Simulation summary

## orthorhombic ZrCaO3
r2SCAN results
mean electron effective mass: 1.00 m_e

## β-HfNBr (space group R-3m)
r2SCAN results
mean electron effective mass: 0.89 m_e

## LiZn2InO4 (space group Pc)
r2SCAN results
mean electron effective mass: 0.28 m_e

## NbTe4I (space group C2/m)
r2SCAN+D4 results
mean electron effective mass: 1.04 m_e

## gallium aluminum hafnium sulfide (GaAlHfS5) (space group P-3m1)
r2SCAN+rVV10 results
mean electron effective mass: 0.54 m_e

## Mn3GeTe4 (space group R-3m)
r2SCAN+rVV10 results
mean electron effective mass: 1.00 m_e

## Sn4Cu3Se2I7 (space group P3m1)
r2SCAN results
mean electron effective mass: 0.61 m_e

## CuSH (space group R3m)
r2SCAN+rVV10 results
mean electron effective mass: 0.26 m_e

## lead gallium iodide (PbGaI5) (space group P4/n)
r2SCAN+rVV10 results
mean electron effective mass: 0.73 m_e

## Zn4RbAsP2 (space group R-3m)
r2SCAN results
mean electron effective mass: 0.31 m_e

## GaAlO3 (space group R3m)
r2SCAN results
mean electron effective mass: 0.32 m_e

## lutetium zinc gallium oxide (LuZnGaO4) (space group P2/m)
r2SCAN results
mean electron effective mass: 0.34 m_e

## spinel Ga2MgO4 (space group Fd-3m)
r2SCAN results
mean electron effective mass: 0.31 m_e

## barium lanthanum magnesium oxide (BaLa2MgO5) (space group Immm)
r2SCAN results
mean electron effective mass: 0.91 m_e

## tetrarooseveltite (BiAsO4)
r2SCAN results
mean electron effective mass: 0.60 m_e

## chalcopyrite AlLiTe2
r2SCAN results
mean electron effective mass: 0.42 m_e

## TlGe2I5 (space group I4/mcm)
r2SCAN+rVV10 results
mean electron effective mass: 0.27 m_e

## TlSbO3 (space group R-3)
r2SCAN results
mean electron effective mass: 0.52 m_e

## sodium silver palladium chloride (NaAgPdCl6) (space group P312)
r2SCAN results
mean electron effective mass: 1.09 m_e

## copper chloride (CuCl) (space group Fm-3m)
r2SCAN+rVV10 results
mean electron effective mass: 0.28 m_e
experimental value: CuCl (F-43m): electron mass = 0.43 m_e

## ZrHfSeS5 (space group Pm)
r2SCAN+rVV10 results
mean electron effective mass: 0.27 m_e

## Ga5SbP4 (space group Cm)
r2SCAN results
mean electron effective mass: 0.29 m_e

## Al3Li5Si2P2 (space group I-4m2)
r2SCAN results
mean electron effective mass: 0.31 m_e

## lanthanum iron nitride (LaFeN2) (space group I-42d)
r2SCAN+rVV10 results
mean electron effective mass: 2.23 m_e